Calculated properties

compound, space group, case, theory, remark, result
RuPt, P4/mmm, -, DFT (r2SCAN), -, K0 307 GPa
FrCsAt2, P4/mmm, -1.6% biaxial strain in the (001) plane, DFT-PBEsol, -, εs 7.8
Sn2Bi2Te5, Cm, -, DFT-PBEsol, -, E_form -0.20 eV atom⁻¹
BaNi2SbAs, I4mm, -, PET-OMat-S (machine-learned potential), -, E_form -0.56 eV atom⁻¹
La2Hf2O5Se2, I4/mmm, -, DFT (LDA), -, E_form -3.40 eV atom⁻¹
PdIn, P6_3/mmc, -, DFT (LDA), -, mean atomic volume 19.3 Å3/atom
Sc3Ag2Ir, P-3m1, -, DFT (LDA), -, mean atomic volume 17.5 Å3/atom
Nb2GaC MAX phase, P6_3/mmc, -, hybrid DFT (HSE06), -, density of states within about 0.2 eV of the Fermi energy 0.354 states/eV per atom
PtTeSe, P2/m, -, DFT (LDA), -, density of states within about 0.4 eV of the Fermi energy 0.353 states/eV per atom
Co3Si, Pm-3m, +1.5% biaxial strain parallel to (111), SevenNet-l3i5 (machine-learned potential), -, total energy per atom referenced to zero strain 5.410 meV per atom; average in-plane stress (tensile positive) 5.326 GPa
ordered Al0.75Ga0.25N, P6_3mc, -, r2SCAN+rVV10, doubtful: it includes the strain energy of another functional's geometry, energy relative to the composition-weighted average of AlN and GaN in their P63mc forms 2.515 meV per atom
LaAl3, R-3m, -, DFT-PBEsol, -, basal-plane ρe-ph at 300 K 56.73 μΩ cm; e-ph resistivity at 300 K (I ∥ c) 62.51 μΩ cm; electron-phonon coupling parameter 0.660; electron MFP at 300 K 3.730 nm
Bi2S2Se, R-3m, "+1.6% uniaxial strain along [1-100], other dimensions held", HSE06+D3(BJ), without LO-TO splitting, highest phonon wavenumber at q = 0 (without LO–TO splitting) 268 cm-1
PtPdNi2Si2, P4mm, under uniaxial strain of -0.8% in the [001] direction, DFT (r2SCAN), -, lattice parameter a 3.553 Å; c-axis lattice parameter 5.972 Å; density 10.46 g/cc; mean nearest-neighbor separation 2.312 Å; shortest Pt–neighbor distance in the first coordination shell 2.361 Å; maximum first-shell bond length around platinum 2.996 Å
ordered ZrTiSi0.75Ge0.25, I4mm, -, HISS, -, mean atomic volume 17.5 Å3/atom
VAl, Cmmm, -, RPA@r2SCAN, -, E_form -0.25 eV atom⁻¹
Na2ThBr2I4, C2/m, -, DFT-PBEsol, doubtful, orientationally averaged effective hole mass (harmonic average) 1.744 m_e
Sc2O2Te, P-3m1, -, DFT (r2SCAN), without LO-TO splitting, highest phonon wavenumber at q = 0 (without LO–TO splitting) 491 cm-1
Mg5ZnSe6, Cm, -, WC, -, E_form -1.15 eV atom⁻¹
ordered ZnTe0.75Se0.25, Cm, -, MACE-MPA-0 (machine-learned potential), -, E_form -0.43 eV atom⁻¹
CsLiS, P-6m2, -, DFT (LDA), -, me* 0.32 m_e
CdAlInO4, Imma, -, hybrid DFT (HSE06), -, transverse elastic wave velocity in the polycrystal 3.229 km s⁻¹; Debye temperature ΘD from the average sound velocity 469.7 K
CaAu3Si, I4mm, -, hybrid DFT (HSE06), doubtful: it relaxed to a cell whose proportions differ from the given one's by over 8%; without LO-TO splitting, highest phonon wavenumber at q = 0 (without LO–TO splitting) 343 cm-1
SrBi2Sc2O7, R32, -, DFT (r2SCAN), doubtful: two programs disagree under PBEsol, c-axis lattice parameter 23.66 Å